Simulation summary

Within SCAN, LuInScAlO6 (R3) (remark: doubtful: it includes the strain energy of another functional's geometry) is found to have a Lu₂ScAlO₆–In₂ScAlO₆ mixing energy (R3 endmembers as reference) of -1.100 meV/atom.